Computed values

* Ca + Te system (two neutral atoms in free space), lowest electronic state found, relative to the separate atoms: scalar-relativistic r2SCAN (remark: not checked against measurements) V(r = 2 Å) 1.676 eV, V(r = 2.2 Å) -1.354 eV, V(r = 2.4 Å) -2.716 eV
* aqueous reaction HF + Si(OH)3(OSiF2(OSi(OH)3)) → Si(OH)4 + Si(OH)3(OSiF3), undissociated molecules at 1 mol/L in pure water, no explicit solvent: PBE0-D3(BJ)/SMD//B3LYP-D4 (remark: checked against only a few measurements; the continuum hydrates HF too weakly) free energy of reaction ΔG_r (T = 25 °C) -13.8 kJ/mol
* gas-phase reaction TiCl4(py) → TiCl4 + pyridine, py: pyridine: a collision-limit estimate on ωB97M-V//PBE0-D3(BJ) (remark: not checked against measurements) maximum possible log10 k∞ at 200 °C, k∞ in s⁻¹ 11.1, maximum possible log10 k∞ at 300 °C, k∞ in s⁻¹ 12.3
* an O vacancy with added 2 H near the interface of amorphous Al2O3 on β-Ga2O3(-201), 1.1 Å into the β-Ga2O3 from interface 1: r2SCAN meta-GGA (remark: one site in one model; the passivant doesn't stay bonded at the defect; this method missed its lab check) r(O-H) at charge +4 0.973 Å, harmonic O-H stretch frequency at charge +4 3581 cm-1, anharmonic O–H stretch-mode frequency at charge state +4 3364 cm-1, harmonic O–²H stretching frequency, charge state +4 2607 cm-1, anharmonic stretch wavenumber of the O-D bond, charge +4 2492 cm-1
* amorphous HfO₂ surface with an OH density of 6.7 nm⁻², reaction O-H* + HfCp(NMe2)3 → O-Hf(C5H5)(NMe2)2* + HNMe2 (HfCp(NMe2)3 = (cyclopentadienyl)tris(dimethylamido)hafnium) at a full inhibitor layer of acetic acid (bound by AcOH + OH* → C2H3O2* + H2O; 6.7 per nm²), less one molecule per cell,, 1.19 nm² cell, gas at 10 Pa: transition-state theory on optB88-vdW//r2SCAN+rVV10 (remark: not checked against measurements; a surface atom is drawn up, over an unknown barrier; from a constrained structure, not a true saddle; one patch of a glass that a learned potential made; other bonds change too; the top may be a constrained point on the way into the layer; with estimated vibrations) log10(k_−1/s⁻¹) for the reverse step at 250 °C -9.4
* the Σ37 (610)[001] symmetric tilt grain boundary in fcc Ag: PBEsol + Landauer transport (remark: the same calculation in r2SCAN missed its lab check) RA product 0.0885 fΩ m², mean electron reflectance 7.09 %, Landauer G/A 0.8013 ×10¹⁵ S/m²
* electron-induced dipolar dissociation of gaseous SiOI into I⁻ and SiO⁺: PBE0-D3(BJ)//ωB97X-D3(BJ) (remark: not checked against measurements) thermodynamic threshold (T = 0 K) 9.25 eV
* GaF₂⁻ formation by electron attachment to gas-phase GaHF₂ with loss of a neutral hydrogen atom: PBE0-D3(BJ)//ωB97X-D3(BJ) (remark: not checked against measurements) thermodynamic threshold (T = 0 K) 0.46 eV
* gas-phase reaction ZrCl3(OEt) → ZrCl2(OEt) + Cl: a collision-limit estimate on CCSD(T)//PBE0-D3(BJ) (remark: not checked against measurements) maximum possible log10 k∞ at 200 °C, k∞ in s⁻¹ -35.3, maximum possible log10 k∞ at 300 °C, k∞ in s⁻¹ -26.1, maximum possible log10 k∞ at 400 °C, k∞ in s⁻¹ -19.6
* bixbyite In2O3 (space group Ia-3), vacancy of In next to a vacancy of O, charge 0, spin 1/2, on the In site with 6 O at a mean 2.19 Å, about C1 symmetry, nucleus: O with 3 In at 2.17 to 2.28 Å, with the most spin: HSE06 hybrid DFT (remark: this charge is never the stable one) spin-up minus spin-down p occupation in the atom's PAW sphere 0.719 electrons
* Ru on the Ni site at the (110) twin boundary in MnP-type NiSi, 2.94 solute atoms per nm²: PBEsol + Landauer transport (remark: the same calculation in r2SCAN missed its lab check on pure metals' clean boundaries; may not be converged) solute contribution to the specific grain boundary resistance 0.56 fΩ m², RA product 1.71 fΩ m², mean electron reflectance 51.3 %, Landauer G/A 0.3003 ×10¹⁵ S/m²
* SiCl₂I(ads) → SiClI(ads) + Cl(ads) on Si-terminated IrSi(011) (axes b < a < c): r2SCAN+rVV10//rev-vdW-DF2 (remark: not checked against measurements) reaction energy for separately adsorbed reactants and products -0.85 eV